Simulation summary

We ran HSE06 + SOC on In0.1875Ga0.8125P0.8125Sb0.1875/Ge on Ge(110) (remark: this method failed a lab check: barrier for electrons) and found that its CBO (Ge relative to In₀.₁₈₇₅Ga₀.₈₁₂₅P₀.₈₁₂₅Sb₀.₁₈₇₅) is -0.305 eV.
We ran dielectric-dependent PBE0 on B₀.₉La₀.₁O₁.₅/GaN (remark: a learned potential made the glass) and found that its computed gate dielectric bandgap is 8.712 eV.
We ran r2SCAN+rVV10 with HSE06 band edges on a cubic SrZrO₃(110)/cubic ZrO₂(110) stack and found that its VBO (SrZrO₃ relative to ZrO₂) is -0.30 eV and its CBO (SrZrO₃ relative to ZrO₂) is -0.44 eV.
We ran r2SCAN+rVV10 on Fd-3m Si(100) on P213 FeSi(100) and found that its work of interfacial separation is 3.12 J m⁻², its minimum distance across the interface d_min is 2.21 Å and its interface dipole is 0.19 eV.